Calculated properties

Q: What does GGA-PBEsol give for the hexagonal ZnIrLa(11-20) surface [#187] (film thickness 8.6 Å)?
A: The γ_surf is 1.13 J/m2.

Task: estimate the GGA-PBEsol result for tetragonal GaAgPdPt [#99].
Answer: DOS within ~0.4 eV of E_F 0.261 states/eV per atom

Q: What does r²SCAN give for rhombohedral La8AsTe4S3 [#166]?
A: The DOS within ~0.4 eV of E_F is 0.459 states/eV per atom.

Q: What does GGA-PBEsol give for a (010) slab of MnAg3F7 (with a thickness of about 11 Å, orientation given in the ordered crystal's own axes)?
A: The net spin moment is 0.27 μ_B/atom.

Q: What does vdW-DF2 give for a cadmium-on-silver substitution in hexagonal Ag2Ti [#191] (1 of 18 replaced) (remark: doubtful: it includes the strain energy of another functional's geometry)?
A: The substitutional energy is -0.08 eV.

Task: estimate the PET-MAD-S 1.6 (machine-learned potential) result for neutral boron in an interstitial position in monoclinic PdBaSb2 [#11] (32-atom supercell, referenced to the pure elements).
Answer: defect formation enthalpy ΔH_f 2.93 eV

Q: What does AM05 give for an aluminum-on-silicon substitution (4-fold site) in tetragonal RuSrSi3 [#107] (1 of 27 replaced)?
A: The DOS within ~0.4 eV of E_F is 0.502 states/eV per atom.

Q: What does WC give for monoclinic Sb2OS2 [#12]?
A: The calculated bandgap is 0.88 eV.

Q: What does HSE give for monoclinic Al2Cs2P2S [#12]?
A: The shortest nearest-neighbor distance is 2.288 Å.

Q: What does r²SCAN give for orthorhombic Nb3TaCu2Sb6 [#42]?
A: The cell volume per atom is 19.8 Å³/atom.

Q: What does r²SCAN give for monoclinic PbFrSb [#12]?
A: The cell parameter a is 14.58 Å, the b is 4.639 Å, the cell parameter along the c axis is 9.290 Å, the density is 6.809 g/cm3, the average distance from each atom to its closest neighbor is 3.366 Å and the β angle of the conventional unit cell is 121.0 degrees.

Task: estimate the GGA-PBEsol result for orthorhombic Ta3GeN [#63].
Answer: DOS within ~0.4 eV of E_F 0.436 states/eV per atom